First-principles data

We ran rev-vdW-DF2 on trigonal Hf2ZrTiSe8 (space group P-3m1) ((0001)-plane biaxial strain: +2.4%) (remark: doubtful: the gap is so narrow that the bands may be crossed or inverted) and found that its calculated band gap is 0.04 eV. When trigonal MgCdZn2O4 (space group P3m1) (+2.25% uniaxial deformation along [11-20]) is calculated with hybrid DFT (HSE06), the calculated band gap is 1.86 eV. When monoclinic YScSi2O7 (space group C2) ((001)-plane biaxial strain: +3.6%) is calculated with HSE03, the calculated band gap is 5.93 eV. When orthorhombic HfTiN (space group Cmmm) is calculated with WC, the calculated band gap is 0.00 eV. When La2Ti2O7 pyrochlore is calculated with DFT (r2SCAN), the calculated band gap is 3.29 eV. Experiment gives La2Ti2O7 (monoclinic perovskite, P21) a band gap of 3.8 eV. We ran DFT (r2SCAN) on tetragonal AlTaO4 (space group I4_1/amd) and found that its calculated band gap is 4.31 eV. We ran DFT-PBEsol on monoclinic Cd2Zn2Se3Te (space group Cm) ((001)-plane biaxial strain: -3%) and found that its calculated band gap is 0.22 eV. We ran PBE0@PBE on monoclinic Cd3Zn3S5Se (space group Cm) and found that its calculated band gap is 3.07 eV.